First-principles data

yttrium hafnate pyrochlore / DFT-LDA / theoretical electronic band gap 3.17 eV
Mn2ZnS3 (Immm, No. 71), (0 0 1) surface plane, 21.4 Å thick / DFT-LDA (remark: not the ground state) / DOS within ~0.2 eV of EF 0.484 states/eV per atom / spin polarization ratio near the Fermi energy -13.69 % / highest spin magnetic moment among all atomic sites 4.521 μB